Calculated properties

* rhombohedral yttrium oxyfluoride (R-3m, rhombohedral), Cd replacing Y: HSE06 (remark: this charge state isn't settled) distance from the Cd atom to its nearest neighbour, F (charge +2) 2.21 Å, displacement of the Cd atom from the lattice site (charge +2) 0.54 Å